{"formula": "ordered W0.75Mo0.25S0.5Te1.5", "sg": "Pm, monoclinic", "case": "-3.6% [100] uniaxial strain, lateral dimensions fixed", "xc": "r²SCAN+D3(BJ)", "mean distance to the nearest neighbour [Å]": 2.572, "shortest distance from W to its first shell of neighbours [Å]": 2.391, "longest distance from W to its first shell of neighbours [Å]": 2.803}
{"formula": "ordered Ta0.25Nb0.75Co2", "sg": "P-4m2, tetragonal", "case": "under biaxial strain of -3% in the (001) plane, other dimensions fixed", "xc": "DFT-LDA", "mean distance to the nearest neighbour [Å]": 2.388, "shortest distance from Ta to its first shell of neighbours [Å]": 2.655, "longest distance from Ta to its first shell of neighbours [Å]": 2.803}
{"formula": "alpha-CuInSe2", "case": "under biaxial strain of +2% in the (001) plane, other dimensions fixed", "xc": "GGA-PBE", "mean distance to the nearest neighbour [Å]": 2.535, "shortest distance from Se to its first shell of neighbours [Å]": 2.486, "longest distance from Se to its first shell of neighbours [Å]": 2.682}
{"formula": "antiperovskite Mn3GaC", "case": "in the unit cell of Mn3GaN", "xc": "GGA-PBE", "mean distance to the nearest neighbour [Å]": 2.041, "mean distance from the C site to its 6 nearest neighbours [Å]": 1.884}
{"formula": "ordered Sn0.5Ge0.5S", "case": "free-standing 2D crystal, ΔL/L_0 = +1.5% along the in-plane direction orthogonal to a shortest lattice vector, other dimensions clamped", "xc": "rev-vdW-DF2", "mean distance to the nearest neighbour [Å]": 2.500, "height between the outermost atoms [Å]": 8.237, "shortest distance from Sn to its first shell of neighbours [Å]": 2.619, "longest distance from Sn to its first shell of neighbours [Å]": 2.672}
{"formula": "Hg1 Na2 O2", "sg": "I4/mmm, tetragonal", "case": "strained +3.6% in shear between [100] and [001]", "xc": "GGA-PBE", "mean distance to the nearest neighbour [Å]": 2.151, "shortest distance from Hg to its first shell of neighbours [Å]": 2.011, "longest distance from Hg to its first shell of neighbours [Å]": 2.011}
{"formula": "LaCoO3", "sg": "Imma", "case": "-4.5% biaxial strain in the (010) plane, other dimensions held", "xc": "GGA-PBEsol", "mean distance to the nearest neighbour [Å]": 1.954, "shortest distance from Co to its first shell of neighbours [Å]": 1.836, "longest distance from Co to its first shell of neighbours [Å]": 1.911}
{"formula": "ordered MoTe1.5S0.5", "case": "free-standing 2D crystal, isotropic in-plane strain of +2.4%", "xc": "r2SCAN meta-GGA", "mean distance to the nearest neighbour [Å]": 2.583, "height between the outermost atoms [Å]": 3.672, "shortest distance from S to its first shell of neighbours [Å]": 2.420, "longest distance from S to its first shell of neighbours [Å]": 2.455}
{"formula": "SnSi2CGe2", "sg": "Imm2", "case": "+3% shear strain between [001] and [100]", "xc": "GGA-PBEsol", "mean distance to the nearest neighbour [Å]": 2.221, "shortest distance from Sn to its first shell of neighbours [Å]": 2.263, "longest distance from Sn to its first shell of neighbours [Å]": 2.263}
{"formula": "Cu2BrI", "sg": "P3m1", "case": "on the lattice of Cu2ClI", "xc": "GGA-PBEsol", "mean distance to the nearest neighbour [Å]": 2.405, "mean distance from the Br site to its 4 nearest neighbours [Å]": 2.397}
{"formula": "Sc2In2AlN5", "sg": "Imm2", "case": "+2.25% shear strain between [100] and [010]", "xc": "GGA-PBE", "mean distance to the nearest neighbour [Å]": 2.202, "shortest distance from In to its first shell of neighbours [Å]": 2.263, "longest distance from In to its first shell of neighbours [Å]": 2.370}
{"formula": "ordered ZrSi0.5Ge0.5", "sg": "Pmmm, orthorhombic", "case": "in the unit cell of Ti2SiGe", "xc": "r2SCAN meta-GGA", "mean distance to the nearest neighbour [Å]": 2.627, "mean distance from the Zr site to its 12 nearest neighbours [Å]": 2.801}
{"formula": "Mo1 Se1 Te1", "case": "free-standing 2D crystal, in the unit cell of HfSeTe", "xc": "GGA-PBEsol", "mean distance to the nearest neighbour [Å]": 2.648, "height between the outermost atoms [Å]": 3.087, "mean distance from the Mo site to its 6 nearest neighbours [Å]": 2.685}
{"formula": "B6 Ba2 Cd1 O12", "sg": "R-3, rhombohedral", "case": "in the unit cell of Ba2CoB6O12", "xc": "GGA-PBEsol", "mean distance to the nearest neighbour [Å]": 1.523, "mean distance from the Cd site to its 6 nearest neighbours [Å]": 2.267}
{"formula": "ordered SnS0.2Se0.4Te0.4", "sg": "Imm2, orthorhombic", "case": "under biaxial strain of +3% in the (100) plane, other dimensions fixed", "xc": "GGA-PBEsol", "mean distance to the nearest neighbour [Å]": 2.922, "shortest distance from S to its first shell of neighbours [Å]": 2.795, "longest distance from S to its first shell of neighbours [Å]": 3.155}
{"formula": "Fe1 Na1 O2", "sg": "R-3m, rhombohedral", "case": "+1.6% [0001] uniaxial strain, lateral dimensions fixed", "xc": "DFT-LDA", "mean distance to the nearest neighbour [Å]": 2.013, "shortest distance from Fe to its first shell of neighbours [Å]": 1.919, "longest distance from Fe to its first shell of neighbours [Å]": 1.919}
{"formula": "Hf1 S3 Se1 W1", "sg": "P3m1, trigonal", "case": "in the unit cell of WTiS3Se", "xc": "rev-vdW-DF2", "mean distance to the nearest neighbour [Å]": 2.480, "mean distance from the Hf site to its 6 nearest neighbours [Å]": 2.486}
{"formula": "Nb2 O8 Ti1 V1", "sg": "C2/m, monoclinic", "case": "strained +1.5% in shear between [010] and [001]", "xc": "GGA-PBE", "mean distance to the nearest neighbour [Å]": 2.001, "shortest distance from Nb to its first shell of neighbours [Å]": 2.005, "longest distance from Nb to its first shell of neighbours [Å]": 2.029}
{"formula": "Cu1 F6 Pb1", "sg": "P-1, triclinic", "case": "strained +0.75% in shear between [001] and [100]", "xc": "GGA-PBEsol", "mean distance to the nearest neighbour [Å]": 1.973, "shortest distance from F to its first shell of neighbours [Å]": 1.929, "longest distance from F to its first shell of neighbours [Å]": 2.125}
{"formula": "Cu3 Pt2", "sg": "R-3m, rhombohedral", "case": "under biaxial strain of +2% in the (11-20) plane, other dimensions fixed", "xc": "GGA-PBE", "mean distance to the nearest neighbour [Å]": 2.629, "shortest distance from Cu to its first shell of neighbours [Å]": 2.587, "longest distance from Cu to its first shell of neighbours [Å]": 2.745}
{"formula": "Ni2 Pt1", "sg": "P2/m, monoclinic", "case": "under biaxial strain of +1.5% in the (001) plane, other dimensions fixed", "xc": "GGA-PBEsol", "mean distance to the nearest neighbour [Å]": 2.533, "shortest distance from Ni to its first shell of neighbours [Å]": 2.521, "longest distance from Ni to its first shell of neighbours [Å]": 2.763}
{"formula": "NiZnSn2", "sg": "P-3m1", "case": "-1.5% biaxial strain in the (11-20) plane, other dimensions held", "xc": "GGA-PBEsol", "mean distance to the nearest neighbour [Å]": 2.524, "shortest distance from Zn to its first shell of neighbours [Å]": 2.452, "longest distance from Zn to its first shell of neighbours [Å]": 2.776}
{"formula": "Al3 N7 Sc2 Y2", "sg": "R-3m, rhombohedral", "case": "strained +5.4% in shear between [1-100] and [0001]", "xc": "GGA-PBE", "mean distance to the nearest neighbour [Å]": 2.173, "shortest distance from Y to its first shell of neighbours [Å]": 2.320, "longest distance from Y to its first shell of neighbours [Å]": 2.397}
{"formula": "Al1 O3 Y1", "sg": "Pm-3m, cubic", "case": "in the unit cell of LaAlO3", "xc": "GGA-PBE", "mean distance to the nearest neighbour [Å]": 2.063, "mean distance from the Y site to its 12 nearest neighbours [Å]": 2.695}